| crystal | system | method | remark | harmonic wavenumber [cm-1] |
|---|---|---|---|---|
| hexagonal lanthanum oxide | Si_{La}-N_{O}, charge +3, at a 4-fold site of O, C1 symmetry, local vibrational mode: the 2nd highest of 5 | HSE06 at r2SCAN's lattice | its lab check passed, but had no case like this | 943 |